Computed values

[DD-RSH-CAM] monoclinic HfO2 (P21/c), interstitial Cr: nearest-neighbor Cr-O distance (charge state +4) = 1.78 Å, nearest-neighbor Cr-O distance (charge state +3) = 1.88 Å, nearest-neighbor Cr-O distance (charge state +2) = 1.92 Å, nearest-neighbor Cr-O distance (charge state +1) = 1.97 Å, nearest-neighbor Cr-O distance (charge state 0) = 1.98 Å, nearest-neighbor Cr-O distance (charge state -1) = 1.99 Å
[r2SCAN] monoclinic ZrO2, substitutional chromium impurity at the zirconium site (Cr_Zr): nearest-neighbor Cr-O distance (charge state +2) = 1.67 Å, magnitude of the Cr displacement from its lattice site for defect charge +2 = 0.26 Å, nearest-neighbor Cr-O distance (charge state -2) = 1.96 Å, magnitude of the Cr displacement from its lattice site for defect charge -2 = 0.50 Å
[HSE06] α-quartz GeO2 (P3121), interstitial Cr (remark: this charge state isn't settled): nearest-neighbor Cr-O distance (charge state +5) = 1.65 Å, nearest-neighbor Cr-O distance (charge state +3) = 2.00 Å, nearest-neighbor Cr-O distance (charge state +2) = 1.99 Å, nearest-neighbor Cr-O distance (charge state 0) = 1.85 Å
[HSE06] MgAl2O4 spinel, chromium interstitial (Cr_i): nearest-neighbor Cr-O distance (charge state +4) = 1.80 Å, nearest-neighbor Cr-O distance (charge state +3) = 1.94 Å, nearest-neighbor Cr-O distance (charge state +2) = 1.92 Å, nearest-neighbor Cr-O distance (charge state +1) = 1.91 Å, nearest-neighbor Cr-O distance (charge state 0) = 1.93 Å, nearest-neighbor Cr-O distance (charge state -1) = 1.91 Å
[r2SCAN] rhombohedral LiNbO3 (R3c, No. 161), chromium interstitial (Cr_i): nearest-neighbor Cr-O distance (charge state +2) = 1.98 Å
[HSE06] ZnInGaO4 (R3m, No. 160), chromium interstitial (Cr_i) (remark: the guest may have taken a host atom's site; this charge state isn't settled): nearest-neighbor Cr-O distance (charge state +6) = 1.63 Å, nearest-neighbor Cr-O distance (charge state +4) = 1.75 Å